Q: What does DFT-r2SCAN give for Fe1 Rh2 Se4 [C2/m, #12] (at 300 K)?
A: The lattice thermal conductivity κ_L is 3.0 W/(m·K), the κ_lat without phonon-isotope scattering is 3.0 W/(m·K), the lattice thermal conductivity at a grain size of 100 nm is 2.4 W/(m·K), the thermal diffusivity of the lattice is 1.4 mm²/s, the constant-volume volumetric heat capacity ρc_v is 2.06 MJ/(m³ K) and the heat-capacity-weighted anharmonic linewidth-to-frequency ratio in percent is 2.2.

Q: What does HSE06+SOC give for conduction-band electrons in Ag1 Al2 Au1 O4 [P6̄m2, #187]?
A: The Seebeck coefficient α for a doping density of 1e+18/cm³ at 900 K is -599 μV/K, the Seebeck coefficient α for a doping density of 1e+19/cm³ at 900 K is -404 μV/K, the Seebeck coefficient α for a doping density of 1e+20/cm³ at 900 K is -213 μV/K and the Seebeck coefficient α for a doping density of 1e+21/cm³ at 900 K is -58 μV/K.

Q: What does HSE06+SOC give for conduction-band electrons in Lu2 O7 Si2 [P2₁/c, #14]?
A: The Seebeck coefficient α for a doping density of 1e+18/cm³ at 900 K is -537 μV/K, the Seebeck coefficient α for a doping density of 1e+19/cm³ at 900 K is -340 μV/K and the Seebeck coefficient α for a doping density of 1e+20/cm³ at 900 K is -158 μV/K.

Task: estimate the DFT-r2SCAN result for N1 Nd3 S3 [Pnma, #62] (remark: 4f levels left out).
Answer: energy above the ground-state hull 0.0 meV atom⁻¹ and crystal density 5.53 g/cm^3

Q: What does DFT-r2SCAN give for Nb1 Sn2 [Fddd, #70]?
A: The free-carrier plasma frequency is 3.3 eV, the ⟨v_F²⟩^(1/2) is 0.42 ×10⁶ m/s, the logarithmic moment ω_ln of the Eliashberg function is 5.9 meV, the root-mean-square phonon energy ħω_2 weighted by electron–phonon coupling is 9.9 meV, the λ⟨ω²⟩ is 130 meV² and the median phonon energy weighted by α²F(ω)/ω is 4.7 meV.

Task: estimate the DFT-HSE06 result for conduction-band electrons in zircon-type TmVO₄.
Answer: Seebeck coefficient α for a doping density of 1e+18/cm³ at 600 K -601 μV/K, Seebeck coefficient α for a doping density of 1e+19/cm³ at 600 K -404 μV/K, Seebeck coefficient α for a doping density of 1e+20/cm³ at 600 K -213 μV/K and Seebeck coefficient α for a doping density of 1e+21/cm³ at 600 K -71 μV/K

Q: What does DFT-r2SCAN give for O25 Ta9 V1 [I4̄, #82]?
A: The phonon cut-off frequency ν_max is 1060 1/cm, the phonon band centre is 377 1/cm, the Θ_D from the first moment of the phonon DOS is 723 K, the max. phononic bandgap width is 24 1/cm, the zero-point energy is 70.1 meV atom⁻¹ and the constant-volume specific heat (Cv, 298 K) is 0.315 J g⁻¹ K⁻¹.

Task: estimate the r²SCAN+U result for Ca1 Ni4 O8 [R3̄m, #166].
Answer: vibrational contribution to the free energy at 50 K 79 meV atom⁻¹, vibrational contribution to the free energy at 100 K 78 meV atom⁻¹, vibrational contribution to the free energy at 200 K 73 meV atom⁻¹, vibrational contribution to the free energy at 298 K 61 meV atom⁻¹, vibrational contribution to the free energy at 600 K -7 meV atom⁻¹ and vibrational contribution to the free energy at 1000 K -152 meV atom⁻¹

Task: estimate the DFT-HSE06 result for C₂H₆KN₄O₄P [Fdd2, #43].
Answer: high-frequency dielectric constant 2.50, refractive index (RI) 1.58, birefringence 0.124, normal-incidence reflectance below the band gap 0.051 and high-frequency polarizability α_∞ 14.0 Å³ per formula unit

Task: estimate the r²SCAN+U+rVV10 and HSE06 result for F12 Fe1 Sb2 [P1̄, #2].
Answer: highest infrared-active longitudinal optical mode frequency 723 1/cm

Q: What does HSE06+SOC give for As1 Be1 Ge1 P1 [Cc, #9]?
A: The undoped electrical conductivity over relaxation time at 900 K is 0.0017 ×10¹⁸ per Ω m s.

Task: estimate the DFT-r2SCAN result for Au1 S3 Sc1 Sr1 [P2₁/m, #11] (at 600 K).
Answer: median free path ℓ of the phonons that carry heat 4.3 nm, median speed of heat-carrying phonons 1.7 km s⁻¹ and median phonon lifetime (heat-carrying modes) 2.4 ps

Task: estimate the r²SCAN+U result for monoclinic Ba₂CoSi₂O₇.
Answer: root-mean-square displacement of Ba along one axis at 0 K 0.037 Å, root-mean-square displacement of Co along one axis at 0 K 0.043 Å, root-mean-square displacement of Si along one axis at 0 K 0.043 Å and root-mean-square displacement of O along one axis at 0 K 0.060 Å

Q: What does r²SCAN and r²SCAN+rVV10 give for Ag2 Se4 W1 [I4̄2m, #121]?
A: The highest infrared-active longitudinal optical mode frequency is 294 1/cm.

Task: estimate the DFT-r2SCAN result for Ga1 O6 Y3 [Cmc2₁, #36].
Answer: maximum thickness-shear electromechanical coupling coefficient k² 1.4 %, highest e_31,f under substrate clamping 0.36 C/m2 and maximum piezoelectric energy-harvesting figure of merit (FOM) 1.0 GPa

Task: estimate the DFT-r2SCAN result for Ca1 H2 O7 P2 [C2/c, #15].
Answer: root-mean-square displacement of Ca along one axis at 0 K 0.049 Å, root-mean-square displacement of H along one axis at 0 K 0.124 Å, root-mean-square displacement of P along one axis at 0 K 0.045 Å and root-mean-square displacement of O along one axis at 0 K 0.065 Å

Q: What does DFT-r2SCAN give for La1 Mg2 Ni1 [Cmcm, #63] (remark: without LO-TO splitting)?
A: The highest phonon wavenumber at q = 0 (without LO–TO splitting) is 263 1/cm.

Q: What does r²SCAN+U give for Co1 Ga1 Ni1 O4 [P4₁22, #91] (at 300 K)?
A: The median free path ℓ of the phonons that carry heat is 290 nm, the median speed of heat-carrying phonons is 4.0 km s⁻¹ and the median phonon lifetime (heat-carrying modes) is 53 ps.

Q: What does DFT-r2SCAN give for Bi1 O3 Y1 [C2/c, #15]?
A: The √⟨u_a²⟩ of O at 298 K is 0.113 Å, the r.m.s. amplitude of vibration of oxygen parallel to the b axis at 298 K is 0.112 Å and the u_rms,∥c(O, 298 K) is 0.104 Å.

Q: What does HSE06+SOC give for hole carriers in Mg1 Se1 Te1 Zn1 [R3m, #160]?
A: The Seebeck coefficient α for a doping density of 1e+18/cm³ at 600 K is 520 μV/K, the Seebeck coefficient α for a doping density of 1e+19/cm³ at 600 K is 325 μV/K, the Seebeck coefficient α for a doping density of 1e+20/cm³ at 600 K is 144 μV/K and the Seebeck coefficient α for a doping density of 1e+21/cm³ at 600 K is 46 μV/K.

Task: estimate the r²SCAN+rVV10 result for Cu1 K1 Te1 [P6₃/mmc, #194] (at 300 K).
Answer: lattice thermal conductivity (κ_l) along [100] 4.0 W/(m·K), lattice thermal conductivity κ_l in the b direction 4.0 W/(m·K) and κ_lat (c axis) 1.3 W/(m·K)

Q: What does DFT-HSE06 give for Ba1 Ga1 Ge1 H1 [P3m1, #156]?
A: The high-frequency dielectric constant is 14.3, the refractive index (RI) is 3.78, the birefringence is 0.809, the normal-incidence reflectance below the band gap is 0.338 and the high-frequency polarizability α_∞ is 16.6 Å³ per formula unit.

Task: estimate the DFT-r2SCAN result for Na4Li5(BO3)3 [C2/c].
Answer: average on-site IFC (Na) 56 N/m, average on-site IFC (Li) 90 N/m, average on-site IFC (B) 623 N/m and average on-site IFC (O) 300 N/m

Task: estimate the DFT-r2SCAN result for β-Ca₃Al₂N₄ (at 600 K).
Answer: lattice thermal conductivity (κ_l) along [100] 2.9 W/(m·K), lattice thermal conductivity κ_l in the b direction 3.2 W/(m·K) and κ_lat (c axis) 3.2 W/(m·K)

Task: estimate the r²SCAN+SOC result for conduction-band electrons in O6 S1 Sb2 [P2₁2₁2, #18].
Answer: Seebeck coefficient α for a doping density of 1e+18/cm³ at room temperature -590 μV/K, Seebeck coefficient α for a doping density of 1e+19/cm³ at room temperature -394 μV/K, Seebeck coefficient α for a doping density of 1e+20/cm³ at room temperature -210 μV/K and Seebeck coefficient α for a doping density of 1e+21/cm³ at room temperature -89 μV/K

Q: What does r²SCAN+rVV10 give for Cd1 P1 Sb1 Sn1 [Cc, #9] (at 300 K)?
A: The cubic anharmonicity of the forces at classical thermal amplitudes as a percentage of the harmonic term is 19, the % of heat-carrying phonon scattering from 4ph processes is 15 and the wave-like tunneling share of κ_L in percent is 1.

Q: What does r²SCAN+SOC give for GaAlSbAs [R3m] (remark: The undoped crystal's own electrons and holes change the coefficient by 10 μV/K or more up to 10¹⁹ per cm³ at 300 K, up to 10¹⁹ at 600 K and up to 10²⁰ at 900 K, and the second set's often at heavier doping and lower temperature too. Those values, of which some even have their sign reversed, hang on the gap, and on giving electrons and holes the same relaxation time. r2SCAN usually makes a gap too narrow. HSE06 gives these bands a gap of 0.04 eV)?
A: The intrinsic Seebeck coefficient along the a axis at room temperature is -27 μV/K, the intrinsic Seebeck coefficient along the a axis at 600 K is -32 μV/K, the intrinsic Seebeck coefficient along the a axis at 900 K is -36 μV/K, the undoped thermopower at room temperature with ∇T along c is -10 μV/K, the undoped thermopower at 600 K with ∇T along c is -46 μV/K and the undoped thermopower at 900 K with ∇T along c is -43 μV/K.

Q: What does DFT-r2SCAN give for Cr2 Ga1 Na1 O8 [C2/m, #12]?
A: The root-mean-square displacement of Na along one axis at 298 K is 0.141 Å, the root-mean-square displacement of Ga along one axis at 298 K is 0.090 Å, the root-mean-square displacement of Cr along one axis at 298 K is 0.088 Å and the root-mean-square displacement of O along one axis at 298 K is 0.118 Å.

Q: What does HSE06+SOC give for conduction-band electrons in B3 Ba3 In1 O9 [R3̄, #148]?
A: The Seebeck coefficient α for a doping density of 1e+18/cm³ at 600 K is -523 μV/K, the Seebeck coefficient α for a doping density of 1e+19/cm³ at 600 K is -327 μV/K, the Seebeck coefficient α for a doping density of 1e+20/cm³ at 600 K is -147 μV/K and the Seebeck coefficient α for a doping density of 1e+21/cm³ at 600 K is -23 μV/K.

Task: estimate the r²SCAN+rVV10 result for Au1 K2 P1 [Cmcm, #63] (at 300 K).
Answer: 50% thermal conductivity accumulation frequency at 100 nm grain size 42 1/cm and 90% thermal conductivity accumulation frequency at 100 nm grain size 136 1/cm

Task: estimate the DFT-r2SCAN result for Gd1 Mo1 O5 [P2₁/c, #14] (remark: has imaginary modes; without LO-TO splitting).
Answer: highest phonon wavenumber at q = 0 (without LO–TO splitting) 988 1/cm

Q: What does DFT-r2SCAN give for PrB2C2 [P4/mbm]?
A: The plasma frequency along the a axis is 5.2 eV and the plasma frequency ω_p along c is 4.8 eV.